Calculated properties

Q: What does r2SCAN meta-GGA give for Sc5Pd2Au (I4/mcm)?
A: The computed SOC-corrected band gap is 0.00 eV.

Q: What does HSE06 hybrid DFT give for Sb8Te9 (R-3m)?
A: The computed SOC-corrected band gap is 0.00 eV.

Task: estimate the r2SCAN meta-GGA result for Bi5VZr10 (I422).
Answer: computed SOC-corrected band gap 0.00 eV

Q: What does r2SCAN meta-GGA give for Cr2Th2C3 (C2/m)?
A: The computed SOC-corrected band gap is 0.00 eV.

Q: What does r2SCAN meta-GGA give for IrRh3B3 (R-3)?
A: The computed SOC-corrected band gap is 0.00 eV.

Q: What does r2SCAN meta-GGA give for Sn4Ag4Sr3 (Immm)?
A: The computed SOC-corrected band gap is 0.00 eV.

Task: estimate the r2SCAN meta-GGA result for Au6Mg2Ca (Immm).
Answer: computed SOC-corrected band gap 0.00 eV

Task: estimate the r2SCAN meta-GGA result for SnIn2Mg3 (P4/mmm).
Answer: computed SOC-corrected band gap 0.00 eV

Task: estimate the r2SCAN meta-GGA result for Rb5Np2O12 (C2/m).
Answer: computed SOC-corrected band gap 0.00 eV

Q: What does r2SCAN+rVV10 give for Sr5In4Bi5 (P4nc)?
A: The computed SOC-corrected band gap is 0.00 eV.

Task: estimate the r2SCAN+rVV10 result for Ba5PdI4 (C2/m).
Answer: computed SOC-corrected band gap 0.00 eV

Q: What does r2SCAN meta-GGA give for IrRh3 (Cmmm)?
A: The computed SOC-corrected band gap is 0.00 eV.

Q: What does r2SCAN meta-GGA give for ZrHfAs2S2 (Imm2)?
A: The computed SOC-corrected band gap is 0.00 eV.

Task: estimate the r2SCAN meta-GGA result for IrZr2 (I4/mcm).
Answer: computed SOC-corrected band gap 0.00 eV
As measured, IrZr2 (I4/mcm) has a band gap of 0 eV (a metal, no gap).

Task: estimate the r2SCAN meta-GGA result for HfNbGa (P4/nmm).
Answer: computed SOC-corrected band gap 0.00 eV

Q: What does HSE06 hybrid DFT give for Au2Ba3P4 (C2/m)?
A: The computed SOC-corrected band gap is 0.00 eV.